Simulation summary

Q: What does BEEF-vdW give for Rh2Sn3Ge [Fmm2] (on the lattice of Rh2InSn3)?
A: The mean density of states in a window of roughly ±0.2 eV centred on EF is 0.477 states/eV per atom.

Task: estimate the MN15-L result for K2NiF4-type RuBa₂O₄ [I4/mmm].
Answer: mean density of states in a window of roughly ±0.2 eV centred on EF 0.539 states/eV per atom

Q: What does DFT-LDA give for TaWS2Se2 [P3m1] (+1% biaxial strain in the (0001) plane)?
A: The mean density of states in a window of roughly ±0.2 eV centred on EF is 0.448 states/eV per atom.

Task: estimate the WC result for orthorhombic NbTi₃ [Amm2].
Answer: mean density of states in a window of roughly ±0.2 eV centred on EF 1.712 states/eV per atom and avg. Fermi velocity vF 2.485 10⁵ m/s

Q: What does LDA (VWN) give for rhombohedral IrTi₃Nb₂ [R-3m] (fixed Zr₂Ti₃Ir cell)?
A: The mean density of states in a window of roughly ±0.2 eV centred on EF is 1.077 states/eV per atom.

Task: estimate the DFT-LDA result for rutile ruthenium dioxide (biaxially strained by +2% in the (110) plane).
Answer: mean density of states in a window of roughly ±0.2 eV centred on EF 0.604 states/eV per atom, E_strain 17.49 meV atom⁻¹ and mean in-plane stress (negative in compression) 13.79 GPa

Q: What does vdW-DF-cx give for tetragonal BiAg₃Se₄ [I-42m]?
A: The mean density of states in a window of roughly ±0.2 eV centred on EF is 0.664 states/eV per atom.

Q: What does optPBE-vdW give for Zn2SnPbSb4 [I-4]?
A: The mean density of states in a window of roughly ±0.2 eV centred on EF is 0.104 states/eV per atom.

Task: estimate the MN12-L result for W4CuAl3 [P3m1].
Answer: mean density of states in a window of roughly ±0.2 eV centred on EF 0.540 states/eV per atom

Q: What does BEEF-vdW give for monoclinic TiHf₂Te₆ [C2/m]?
A: The mean density of states in a window of roughly ±0.2 eV centred on EF is 0.334 states/eV per atom.

Q: What does HSE give for Ba2Ga3Sn [Pmm2]?
A: The mean density of states in a window of roughly ±0.2 eV centred on EF is 0.359 states/eV per atom.

Task: estimate the HSE result for TaNb3C2N2 [P3m1].
Answer: mean density of states in a window of roughly ±0.2 eV centred on EF 0.394 states/eV per atom

Q: What does HSE give for Pd2AgSn [P4/mmm]?
A: The mean density of states in a window of roughly ±0.2 eV centred on EF is 0.336 states/eV per atom.

Task: estimate the GGA-PBEsol result for tetragonal ZnAgTi₂ [I4/mmm].
Answer: mean density of states in a window of roughly ±0.2 eV centred on EF 1.168 states/eV per atom, avg. Fermi velocity vF 3.661 10⁵ m/s, single-crystal elastic constant C11 154.0 GPa, single-crystal elastic constant C12 99.81 GPa, single-crystal elastic constant C13 107.6 GPa and single-crystal elastic constant C33 185.8 GPa

Q: What does optB88-vdW give for orthorhombic Ag₂Ca [Imma]?
A: The mean density of states in a window of roughly ±0.2 eV centred on EF is 0.379 states/eV per atom.

Q: What does HISS give for 2H-niobium disulfide (+3% uniaxial deformation along [11-20])?
A: The mean density of states in a window of roughly ±0.2 eV centred on EF is 0.744 states/eV per atom.

Task: estimate the r²SCAN result for hexagonal Al₂PdPtZr₂ [P-6m2].
Answer: mean density of states in a window of roughly ±0.2 eV centred on EF 0.565 states/eV per atom, Hill shear modulus 48.68 GPa, VRH Young's modulus 131.1 GPa, single-crystal elastic constant C11 266.0 GPa, single-crystal elastic constant C12 116.6 GPa and single-crystal elastic constant C13 111.7 GPa

Task: estimate the r²SCAN result for tetragonal GaFe₆Ge [P4/mmm].
Answer: mean density of states in a window of roughly ±0.2 eV centred on EF 0.441 states/eV per atom, near-EF spin polarization 11.30 % and highest spin magnetic moment among all atomic sites 2.663 Bohr magnetons

Task: estimate the HSE result for trigonal Bi₂Ag₂LaSr [P-3m1].
Answer: mean density of states in a window of roughly ±0.2 eV centred on EF 0.365 states/eV per atom, Hill shear modulus 23.68 GPa, VRH Young's modulus 60.41 GPa, single-crystal elastic constant C11 92.99 GPa, single-crystal elastic constant C12 34.05 GPa and single-crystal elastic constant C13 31.74 GPa

Q: What does DFT-LDA give for cubic GaMn₂Ti [Fm-3m] (biaxially strained by +1.2% in the (001) plane) (remark: doubtful)?
A: The mean density of states in a window of roughly ±0.2 eV centred on EF is 0.729 states/eV per atom, the avg. Fermi velocity vF is 1.637 10⁵ m/s, the near-EF spin polarization is -73.37 % and the highest spin magnetic moment among all atomic sites is 1.831 Bohr magnetons.

Task: estimate the GGA-PBEsol result for HfZrMo4 [F-43m].
Answer: mean density of states in a window of roughly ±0.2 eV centred on EF 0.532 states/eV per atom

Q: What does r²SCAN give for orthorhombic Ti₂SiGe [Pmmm]?
A: The mean density of states in a window of roughly ±0.2 eV centred on EF is 0.524 states/eV per atom, the avg. Fermi velocity vF is 3.844 10⁵ m/s, the Drude ħω_p (rms average over x, y and z) is 4.644 eV and the orientationally averaged ρλ figure of merit is 12.36 10⁻¹⁶ Ω m².

Q: What does DFT-LDA give for trigonal NbZnF₆ [P312] (external pressure of 20 GPa)?
A: The mean density of states in a window of roughly ±0.2 eV centred on EF is 1.069 states/eV per atom.

Task: estimate the HSE result for Fe2C [I4/mcm].
Answer: mean density of states in a window of roughly ±0.2 eV centred on EF 0.261 states/eV per atom, near-EF spin polarization -21.02 % and highest spin magnetic moment among all atomic sites 3.064 Bohr magnetons

Q: What does r²SCAN give for SrGaN [P4/nmm] (-1% uniaxial strain along [100])?
A: The mean density of states in a window of roughly ±0.2 eV centred on EF is 0.165 states/eV per atom, the E_strain is 0.516 meV atom⁻¹ and the uniaxial tensile stress (negative in compression) is -0.909 GPa.

Task: estimate the r²SCAN+SOC result for orthorhombic Mo₂Hf₂CN₂ [Imm2] (fixed Hf₂Nb₂CN₂ cell).
Answer: mean density of states in a window of roughly ±0.2 eV centred on EF 0.459 states/eV per atom

Q: What does r²SCAN give for monoclinic GaIn₃N₂Sb₂ [C2/m]?
A: The mean density of states in a window of roughly ±0.2 eV centred on EF is 0.191 states/eV per atom.

Q: What does HSE give for tetragonal CuAuZn₄ [P4/mmm] (fixed Pd₄AuCu cell)?
A: The mean density of states in a window of roughly ±0.2 eV centred on EF is 0.210 states/eV per atom.

Task: estimate the r²SCAN result for cubic AlRu₂Nb [Fm-3m] (+1.5% uniaxial deformation along [111]).
Answer: mean density of states in a window of roughly ±0.2 eV centred on EF 0.044 states/eV per atom, E_strain 3.259 meV atom⁻¹ and uniaxial tensile stress (negative in compression) 4.702 GPa

Q: What does r²SCAN+rVV10 give for trigonal W₃V₂CN₄ [P3m1]?
A: The mean density of states in a window of roughly ±0.2 eV centred on EF is 0.391 states/eV per atom.

Task: estimate the GGA-PBEsol result for tetragonal RuPtW [P4/nmm].
Answer: mean density of states in a window of roughly ±0.2 eV centred on EF 0.605 states/eV per atom, Hill shear modulus 134.8 GPa, VRH Young's modulus 352.8 GPa, single-crystal elastic constant C11 616.9 GPa, single-crystal elastic constant C12 84.46 GPa and single-crystal elastic constant C13 212.1 GPa

Q: What does r²SCAN+SOC give for orthorhombic Sc₄Sb₃S [Cmmm] (fixed Sc₄As₃S cell)?
A: The mean density of states in a window of roughly ±0.2 eV centred on EF is 0.282 states/eV per atom.